Computed values

| crystal | symmetry | case | functional | a-axis length [Å] | lattice parameter c [Å] | density ρ [g cm⁻³] | nearest-neighbor distance averaged over all atoms [Å] | min. Sb–1NN distance [Å] | longest Sb bond length in the first coordination shell [Å] |
|---|---|---|---|---|---|---|---|---|---|
| rhombohedral BiSr2SbO6 | #148 | under 4 GPa | HSE06 hybrid DFT | 5.949 | 14.07 | 6.955 | 2.113 | 1.983 | 1.983 |